DFT results

Calculations on the W$_{\mathrm{Al}}$ defect in AlN (μ$_{tot}$(q = +1) = 2 μB, μ$_{tot}$(q = 0) = 3 μB) with DFT (r2SCAN) (remark: the spin is unsure; such energies were too low in their lab check) yield a photon energy of vertical emission on electron capture at charge +1, if radiative of 0.58 eV, a vertical absorption energy for exciting an electron from the defect at charge 0 to the conduction band of 2.54 eV, a vertical emission energy for recombination of a valence band hole with the defect in charge state 0 of 2.37 eV and an optical ionization energy (vertical) for hole detrapping from charge +1 of 4.33 eV. Calculations on the B$_{\mathrm{Si}}$–Fe$_{\mathrm{i}}$ center in Si (μ$_{tot}$(q = +1) = 4 μB, μ$_{tot}$(q = 0) = 3 μB) with hybrid DFT (HSE06) (remark: such energies were too low in their lab check) yield a photon energy of vertical emission on electron capture at charge +1, if radiative of 0.96 eV and an optical ionization energy (vertical) for hole detrapping from charge +1 of 0.18 eV.